Simulation summary

1. Li2BeF4 (Fd-3m): r2SCAN+rVV10 net magnetization 0.0 μ_B/atom
2. alpha-B2O3 (P3_121): r2SCAN0 net magnetization 0.0 μ_B/atom